DFT results

According to DFT (LDA), Ca-Zr co-doped wurtzite GaN with 16.7% Ca and 16.7% Zr on the cation sites (fully relaxed, single Ga32Ca8Zr8N48 SQS) (remark: the same calculation in r2SCAN+rVV10 missed its lab check) has an ε_∞ perpendicular to c of 6.43 and an ε_zz^∞ (z ∥ c) of 6.55. According to TASK on r²SCAN geometries, the coherent (111) twin boundary in Si (silicon) (#227) (2% biaxial compressive strain in the plane, periodic repeat of 35 Å) (remark: not checked against measurements) has a calculated band gap of the perfect crystal of 0.805 eV. According to r²SCAN ΔSCF on r²SCAN+rVV10 geometries, a surface Hf atom (bonded to 6 O, and to O of the adsorbate; 1.8 Å below the adsorbate-free surface's top heavy atom) beside intact adsorbed CF3COOH on hydroxylated (-111) surface of monoclinic HfO2 with 2.3 terminal and 2.3 bridging OH groups per nm² (0.76 nm⁻² coverage) (remark: its lab check passed, but had no case like this; its calibration, in a metal, may not carry over; at best metastable, as a reacted form is lower; a bond of the surface opens; less sure for a transition metal in a compound) has a Hf 4f7/2 core ionization energy (relative to the vacuum level of the surface with no adsorbate, calibrated using one experimental peak) of 21.52 eV. At the B2GP-PLYP-D3(BJ)//ωB97X-D3(BJ) level, ion-pair dissociation of gaseous InF into In⁺ and F⁻ by electron impact (remark: not checked against measurements) shows a thermochemical threshold at 0 K of 7.73 eV.